First-principles data

LiTl2MgCl5 in Cmc21 / r2SCAN+rVV10 / energy of formation: -1.7 eV per atom
Ti3Ag2In3 in Immm / r2SCAN meta-GGA / energy of formation: -0.2 eV per atom
FrK2Ag3As2 in R-3m / r2SCAN+rVV10 / energy of formation: -0.4 eV per atom
La2IrAl3 in R-3m / r2SCAN meta-GGA / energy of formation: -0.7 eV per atom